YMoSbO6 (P-421m)
functional: r²SCAN+U+rVV10
magnetic moment: 0.00 μB per atom

Cu2MoTe4 (I-42m, No. 121), temperature: 300
functional: r²SCAN+rVV10
lattice thermal conductivity in its best direction at 300 K by the Boltzmann equation in r2SCAN: 4.85 W/(m K)
mean lattice thermal conductivity with one isotope of each element at 300 K by the Boltzmann equation in r2SCAN: 3.74 W/(m K)
share of the heat-carrying phonons' scattering that is by four-phonon collisions at 300 K by the Boltzmann equation in r2SCAN: 8.8 %
free path beyond which half of the heat is carried at 300 K by the Boltzmann equation in r2SCAN: 54.2 nm
lattice thermal conductivity along a at 300 K by the Boltzmann equation in r2SCAN: 4.85 W/(m K)
lattice thermal conductivity along b at 300 K by the Boltzmann equation in r2SCAN: 4.85 W/(m K)

CoAl2Te4 (P-3m1, No. 164)
functional: r²SCAN+rVV10
shear modulus: 18 GPa
Young's modulus: 45 GPa

CrW2N3 (Cmcm)
functional: r2SCAN
bulk modulus: 301 GPa

CsSc4N2Te3 (P4/mmm), (001) surface
functional: r2SCAN
surface energy: 0.26 J/m²

Rb4Ba4TiNb2WO15(O2) (P1, No. 1)
functional: r2SCAN
shear modulus: 23 GPa
Young's modulus: 58 GPa

Zn9S8 (Imm2, No. 44)
functional: r2SCAN
formation energy: -0.81 eV per atom

ZnBeScAlO5 (Pc, No. 7)
functional: r2SCAN
magnetic moment: 0.00 μB per atom